Computed values

monoclinic hafnium oxide, titanium incorporated on the hafnium sublattice (Ti(Hf)), electrically neutral
functional: HSE06 hybrid DFT
interatomic distance r(Ti–O) to the 4th closest O atom: 2.11 Å
k_stretch(Ti–O) for the 4th nearest O: -0.5 eV/Å²
interatomic distance r(Ti–O) to the 5th closest O atom: 2.11 Å
k_stretch(Ti–O) for the 5th nearest O: -0.1 eV/Å²
interatomic distance r(Ti–O) to the 6th closest O atom: 2.29 Å
k_stretch(Ti–O) for the 6th nearest O: -2.7 eV/Å²

zinc oxide, titanium incorporated on the zinc sublattice (Ti(Zn)), defect charge of +2
functional: DFT (PBEsol)
separation between the titanium atom and each of its 4 nearest oxygen atoms: 1.85 Å
radial force constant k_r between Ti and each of its 4 nearest O neighbours: 15.2 eV/Å²

rutile tin dioxide (P4₂/mnm), titanium incorporated on the tin sublattice (Ti(Sn)), electrically neutral
functional: DFT (PBEsol)
separation between the titanium atom and each of its 4 nearest oxygen atoms: 1.98 Å
radial force constant k_r between Ti and each of its 4 nearest O neighbours: 3.0 eV/Å²
d(Ti–O) for the 5th–6th nearest O atoms: 2.00 Å
radial spring constant between titanium and the 5th to 6th closest oxygen atoms: 1.8 eV/Å²